{"compound": "Ba2SbVO6", "space_group": "Amm2", "method": "DFT-r2SCAN", "V/N [Å³ per atom]": 24}